Computed values

1. Au2BiPb2Sb (P-4m2): r2SCAN (remark: doubtful) near-Fermi-level density of states (DOS, window half-width ≈ 0.4 eV) 0.315 states/eV per atom
2. titanium tritelluride (P21/m): rVV10 near-Fermi-level density of states (DOS, window half-width ≈ 0.4 eV) 0.417 states/eV per atom, GH 13.89 GPa, Young's modulus (Voigt–Reuss–Hill average) 36.85 GPa, highest Gamma-point phonon wavenumber of the calculated cell 237.3 cm⁻¹, polycrystalline Poisson's ratio ν (Hill average) 0.326
3. Co2Ge2La (I4/mmm): HSE06 near-Fermi-level density of states (DOS, window half-width ≈ 0.4 eV) 0.290 states/eV per atom
4. AgCuSi2Sr (F222): PBEsol near-Fermi-level density of states (DOS, window half-width ≈ 0.4 eV) 0.329 states/eV per atom
5. GaNTi3 (P4/mbm): r2SCAN near-Fermi-level density of states (DOS, window half-width ≈ 0.4 eV) 0.730 states/eV per atom, GH 65.14 GPa, Young's modulus (Voigt–Reuss–Hill average) 173.9 GPa, C11 306.6 GPa, C12 97.78 GPa, C13 135.7 GPa
6. AgBaO2 (P4/mmm): PBEsol near-Fermi-level density of states (DOS, window half-width ≈ 0.4 eV) 0.222 states/eV per atom
7. C4Hf2TaV3 (C2): HISS+SOC near-Fermi-level density of states (DOS, window half-width ≈ 0.4 eV) 0.256 states/eV per atom, energy relative to the composition-weighted average of HfV2C2 and HfTa2C2 in their Immm forms 29.70 meV atom⁻¹
8. HfMg3N3Zr5 (Cm): HISS near-Fermi-level density of states (DOS, window half-width ≈ 0.4 eV) 0.389 states/eV per atom